Hf4Zr3C7 (R-3m), neutral Zr-on-Hf antisite (site 1 of 2), 42-atom cell, from the pure elements by DFT-PBEsol -> defect formation energy 0.15 eV
ordered Ga0.875Al0.125Te0.5Se0.5 (P3m1), neutral vacant Ga site (site 3 of 7), 48-atom simulation cell, with respect to the elemental phases by DFT (r2SCAN) (remark: doubtful: it includes the strain energy of another functional's geometry) -> defect formation energy 1.80 eV
stannite-type Cu2Se4SnZn, Sn-site Ca, 1-in-4 replacement by PET-OMat-S+D3(BJ) (machine-learned potential) -> substitution energy -1.49 eV
CSc4Se3 (Cmmm) by DFT (r2SCAN) -> lattice constant a 7.583 Å, b-axis lattice constant 10.62 Å, c 3.666 Å, mass density 4.822 g/cc, avg. NN distance r_NN 2.493 Å, average distance from Se to its 6 nearest neighbors 2.751 Å
ordered Si0.5Sn0.5 (C2), (100) slab, H-terminated 8.5 Å slab by DFT-PBEsol -> ionization potential (IP) 4.94 eV
Li2TlCl3 (Immm), (010) surface, 7.7 Å film by DFT (LDA) -> computed min. direct gap 3.274 eV
In3GaAl4Sb8 (Pm) by DFT (r2SCAN) -> electron effective mass 0.07 m0
Ag2BeI4 (I-42m), (101) slab, 11.2-Å-thick slab by DFT (r2SCAN) -> surface energy per unit area 0.11 J m-2
CdO2Sn (P2_1/m) by DFT-PBEsol -> computed min. direct gap 1.164 eV
AlBa2O6Ru (R-3m), neutral vacant Ba site (site 1 of 2), 40 atoms/cell by r2SCAN+D3(BJ) (remark: not the ground state) -> computed largest spacing between adjacent energy levels near the Fermi level 0.413 eV, computed E_gap (HOMO-LUMO) 0.000 eV
K2Pd2CoS4 (Fmmm) by MACE-MPA-0 (machine-learned potential) -> formation energy -0.70 eV/atom
BrMo3S3 (R-3) by SOGGA11 -> density of states within about 0.4 eV of the Fermi energy 0.587 states/eV per atom